Formula  Space group  Method  Result
CaMnO2  Amm2, no. 38  r²SCAN  density 4.29 g/cm³; cohesive energy 5.25 eV/atom
Y2MgO4  Pbam  r²SCAN  density 5.13 g/cm³; energy above competing phases 140 meV/atom; cohesive energy 6.52 eV/atom
Zn2N  P-3m1, no. 164  r²SCAN  density 5.95 g/cm³; energy above competing phases 89 meV/atom; cohesive energy 2.51 eV/atom; states at Fermi level 0.27 per eV per atom
MgScN  R-3m  r²SCAN  density 3.23 g/cm³; energy above competing phases 669 meV/atom; cohesive energy 4.29 eV/atom; states at Fermi level 0.35 per eV per atom